Computed values

AlTiZrSc (space group P4/nmm, tetragonal); HSE (remark: doubtful: it includes the strain energy of another functional's geometry); formation enthalpy -0.22 eV/atom
SnFe2U2 (space group P4/mbm, tetragonal); MACE-MPA-0 (machine-learned potential); formation enthalpy -0.14 eV/atom
Bi2InSe4 (space group Pbam, orthorhombic); SG4; formation enthalpy -0.34 eV/atom
CuGe (space group P63/mmc, hexagonal); r²SCAN; formation enthalpy 0.12 eV/atom
Bi8SeS5 (space group C2/m); rev-vdW-DF2; formation enthalpy -0.31 eV/atom
Zr6C3N (space group C2, monoclinic); GGA-PBEsol; formation enthalpy -1.00 eV/atom
Pb2SnSSe2 (space group Imm2); LDA (remark: doubtful: it includes the strain energy of another functional's geometry); formation enthalpy -0.52 eV/atom
AuAgPt8 (space group P2/m, monoclinic); WC; formation enthalpy 0.01 eV/atom